Simulation summary

Q: What does rev-vdW-DF2 give for the step CH3CH2OH* → CH3CH2O* + H* on hfac-precovered Ir(111) (1.9 hfac/nm²) (1.61 nm² cell, hfac: hexafluoroacetylacetonate) (remark: this method missed its lab check on clean surfaces' barriers)?
A: The Ea from the adsorbed reactant is 1.04 eV and the reverse Ea relative to isolated adsorbed products is 0.51 eV.

Q: What does r2SCAN+rVV10//rev-vdW-DF2 give for the reaction Ru(EtCp)(dmpd)* → Ru(cyclo[C(CH2CH3)CCHCHCH])(dmpd)* + H* on Ru(10-15) precovered with 1.2 dmpd per nm² (1.69 nm² cell, dmpd: 2,4-dimethylpentadienyl) (remark: the same calculation in rev-vdW-DF2 missed its lab check on clean surfaces' barriers)?
A: The Ea from the adsorbed reactant is 0.24 eV and the apparent activation energy relative to the gas-phase reactant is -2.45 eV.

Q: What does RPBE//rev-vdW-DF2 give for the reaction Rh(acac)(CO)2* → Rh(CH3C(O)CHC(CH2)O)(CO)2* + H* on Rh(211) precovered with 1.7 acac per nm² (1.78 nm² cell, acac: acetylacetonate)?
A: The Ea from the adsorbed reactant is 2.31 eV.

Task: estimate the rev-vdW-DF2 result for the bond scission of adsorbed Al(CH3)3Cl that gives Al(CH3)2Cl* and CH3* on the Al-terminated (100) surface of NiAl (remark: this method missed its lab check; a bond is so stretched that an adsorbate may be little more than its pieces).
Answer: Ea from the adsorbed reactant 0.06 eV

Q: What does optB88-vdW//rev-vdW-DF2 give for the decomposition CH2NH* → CH2* + NH* on θ-CuAl2(101) with Al/Cu termination (remark: the same calculation in rev-vdW-DF2 missed its lab check)?
A: The Ea from the adsorbed reactant is 1.35 eV and the apparent activation energy relative to the gas-phase reactant is -0.36 eV.

Q: What does r2SCAN+rVV10//rev-vdW-DF2 give for the reaction Pt(CH3)2(CO)2* → Pt(CH3)2(CO)* + CO* on Si-terminated PtSi(011) (axes b < a < c) precovered with 15.8 Si per nm² (1.58 nm² cell) (remark: the same calculation in rev-vdW-DF2 missed its lab check on clean surfaces' barriers; the surface itself rearranges; the search may have missed a lower arrangement of the layer)?
A: The Ea from the adsorbed reactant is 0.51 eV, the apparent activation energy relative to the gas-phase reactant is -0.65 eV and the ΔETS relative to the clean surface (gas-phase reference for both) is 0.58 eV.

Task: estimate the r2SCAN+rVV10//rev-vdW-DF2 result for CH2NH2* → CH2NH* + H* over the clean Al-terminated D023-ZrAl3(110) surface (remark: the same calculation in rev-vdW-DF2 missed its lab check).
Answer: Ea from the adsorbed reactant 1.52 eV

Task: estimate the RPBE//rev-vdW-DF2 result for the reaction CH3OH* → CH3* + OH* on Mo(110) precovered with 3.6 PF3 per nm² (1.12 nm² cell).
Answer: Ea from the adsorbed reactant 1.19 eV, reverse Ea relative to isolated adsorbed products 3.02 eV and ΔETS relative to the clean surface (gas-phase reference for both) -0.22 eV

Task: estimate the r2SCAN+rVV10//rev-vdW-DF2 result for the decomposition of HfNF3* into HfF3* and N* over Hf/N-terminated HfN(100) (remark: the same calculation in rev-vdW-DF2 missed its lab check; the saddle has no imaginary mode on a rigid slab).
Answer: Ea from the adsorbed reactant 3.34 eV

Task: estimate the RPBE//rev-vdW-DF2 result for the reaction Ni(CH2CHCH2)2* → Ni(CH2CHCH2)(CH2CCH2)* + H* on Si-terminated NiSi2(111) precovered with 7.8 Cl per nm² (1.15 nm² cell) (remark: it may split as it lands; the surface itself rearranges; the layer rearranges into a higher form than its reference, and a lower one may exist).
Answer: Ea from the adsorbed reactant 3.91 eV

Q: What does RPBE//rev-vdW-DF2 give for the HCl* dissociation step to Cl* + H* on NiSi(111), Ni/Si termination, 6.9 Cl per nm² precoverage (1.16 nm² of surface per periodic cell) (remark: the reactant is unbound in this method, so this means little)?
A: The Ea from the adsorbed reactant is 0.94 eV.

Q: What does r2SCAN+rVV10//rev-vdW-DF2 give for SiH2Cl2* → SiH2Cl* + Cl* on Si-terminated Mo3Si(110) with 8.9 Cl nm⁻² preadsorbed (1.35 nm² of surface per periodic cell) (remark: the same calculation in rev-vdW-DF2 missed its lab check on clean surfaces' barriers; it may split as it lands; the layer rearranges into a higher form than its reference, and a lower one may exist; DFT didn't follow the whole path)?
A: The Ea from the adsorbed reactant is 3.22 eV.

Q: What does RPBE//rev-vdW-DF2 give for the reaction SiF3I* → SiF2I* + F* on Si-terminated HfSi(210) (axes b < c < a) (remark: only an estimate, as no saddle converged)?
A: The Ea from the adsorbed reactant is 0.72 eV and the apparent activation energy relative to the gas-phase reactant is 0.65 eV.

Q: What does rev-vdW-DF2 give for the reaction SiI3CH3* → SiI2CH3* + I* on Si/Ti-terminated C54-TiSi2(131) (axes a < b < c) (remark: this method missed its lab check; an adsorbate has partly split; it probably has a faster way to split; further bonds break past the saddle)?
A: The Ea from the adsorbed reactant is 0.01 eV.

Task: estimate the rev-vdW-DF2 result for the reaction Co(CO)3(NO)* → Co(CO)3* + NO* on Co/Si-terminated CoSi(100) precovered with 5.1 CH3 per nm² (1.17 nm² cell) (remark: this method missed its lab check on clean surfaces' barriers; the surface itself rearranges; the layer rearranges into a higher form than its reference, and a lower one may exist; an adsorbed state may be short-lived; the barrier may be too high, as the path starts above the reactants' lowest state; the saddle has no imaginary mode on a rigid slab; further bonds break past the saddle).
Answer: Ea from the adsorbed reactant 0.45 eV

Task: estimate the optB88-vdW//rev-vdW-DF2 result for the bond scission of adsorbed SiIN(CH3)2 that gives N(CH3)2* and SiI* on the Si-terminated (110) surface of Mo5Si3 (remark: the same calculation in rev-vdW-DF2 missed its lab check).
Answer: Ea from the adsorbed reactant 0.93 eV

Task: estimate the rev-vdW-DF2 result for AlH(CH3)2(a) → AlH(CH3)(a) + CH3(a) on Al-terminated RuAl(100) with 11.2 adsorbed CO per nm² (1.07 nm² of surface per periodic cell) (remark: this method missed its lab check on clean surfaces' barriers; an adsorbed state may be short-lived; the layer rearranges into a higher form than its reference, and a lower one may exist; the barrier may be too low, as DFT didn't follow the whole path).
Answer: Ea from the adsorbed reactant 1.96 eV

Q: What does rev-vdW-DF2 give for the reaction Ni(CH2CHCH2)(Cp)* → Ni(CH2CHCH2)* + (Cp)* on Ni-terminated δ-Ni2Si(100) (axes b < a < c) precovered with 3.8 Cl per nm² (1.05 nm² of surface per periodic cell) (remark: this method missed its lab check on clean surfaces' barriers; the layer rearranges into a higher form than its reference, and a lower one may exist; close to its periodic image, so may depend on the cell's size; DFT didn't follow the whole path)?
A: The Ea from the adsorbed reactant is 0.49 eV, the apparent activation energy relative to the gas-phase reactant is -1.84 eV and the ΔETS relative to the clean surface (gas-phase reference for both) is 1.14 eV.

Task: estimate the optB88-vdW//rev-vdW-DF2 result for the reaction AlCl3* → AlCl2* + Cl* on Al-terminated γ-TiAl(110) precovered with 8.8 Cl per nm² (1.37 nm² of surface per periodic cell) (remark: the same calculation in rev-vdW-DF2 missed its lab check on clean surfaces' barriers; the surface itself rearranges; the layer rearranges into a higher form than its reference, and a lower one may exist; an adsorbed state may be short-lived; the layer has a lower arrangement that the search missed; the search may have missed a lower arrangement of the layer; may include a further rebuilding of the surface; the layer is metastable; only an estimate, as no saddle converged).
Answer: Ea from the adsorbed reactant 1.20 eV

Q: What does rev-vdW-DF2 give for CH3C(CH2)N* → CH2C(CH2)N* + H* on Al/Cu-terminated η2-CuAl(001) (axes b < c < a) (remark: this method missed its lab check; the barrier may be too low, as DFT didn't follow the whole path)?
A: The Ea from the adsorbed reactant is 1.11 eV.

Task: estimate the r2SCAN+rVV10//rev-vdW-DF2 result for the reaction MoI4* → MoI3* + I* on Si-terminated tetragonal MoSi2(112) precovered with 7.3 H per nm² (1.24 nm² cell) (remark: the same calculation in rev-vdW-DF2 missed its lab check on clean surfaces' barriers; the surface itself rearranges; the layer rearranges into a higher form than its reference, and a lower one may exist; it may split as it lands).
Answer: Ea from the adsorbed reactant 0.25 eV

Task: estimate the rev-vdW-DF2 result for the reaction CoH(PF3)3* → Co(PF3)3* + H* on Co/Si-terminated CoSi2(110) (remark: this method missed its lab check).
Answer: Ea from the adsorbed reactant 0.26 eV

Q: What does optB88-vdW//rev-vdW-DF2 give for hydrogen transfer from adsorbed Ta(CH3)2 to the N-terminated ε-TaN(10-11) surface to form adsorbed Ta(CH2)(CH3) (remark: the same calculation in rev-vdW-DF2 missed its lab check)?
A: The Ea from the adsorbed reactant is 0.47 eV.

Task: estimate the optB88-vdW//rev-vdW-DF2 result for the reaction SiH3N(CH3)2* → SiH2N(CH3)2* + H* on Si/Ti-terminated Ti5Si3(0001) (remark: the same calculation in rev-vdW-DF2 missed its lab check; the program warned about an electronic state; it probably has a faster way to split).
Answer: Ea from the adsorbed reactant 0.38 eV and apparent activation energy relative to the gas-phase reactant -2.59 eV